Calculated properties

## trigonal NbWS₂Te₂ (P3m1, #156), +2.4% uniaxial strain along [1-100]
PBEsol results
density of states within about 0.2 eV of the Fermi level: 0.639 states/eV per atom

## orthorhombic PtGe
PBE results
density of states within about 0.4 eV of the Fermi level: 0.289 states/eV per atom

## orthorhombic ZrTiN (Cmmm, #65), -2% uniaxial strain along [010]
PBE results
longest distance from N to its first shell of neighbours: 2.231 Å
mean transverse strain: 0.487 %

## trigonal W₂Mo₂Se₇Te (P3m1, #156)
GFN1-xTB (tight binding) results
hole mass (harmonic mean over directions): 0.727 m_e
shear modulus (Hill average): 34.03 GPa
Young's modulus (Hill average): 84.24 GPa
elastic constant C11: 155.9 GPa
elastic constant C12: 18.66 GPa